* Be2SeS in I-42d, S vacancy: r2SCAN with HSE06 band edges (remark: further charges may be stable) (+1/+2) double donor level above the valence band 1.90 eV, (+1/+2) double donor level below the conduction band 1.80 eV, (0/+1) donor level above the valence band 1.96 eV, (0/+1) donor level below the conduction band 1.74 eV